Calculated properties

At the CCSD(T)-corrected RPA+rSE//r2SCAN+rVV10 level, HF adsorbed on α-quartz SiO2(10-10) with 7.6 vicinal silanols per nm² (coverage 0.76 per nm², intact) (remark: not checked against measurements) shows an adsorption energy (negative if bound) of -0.55 eV.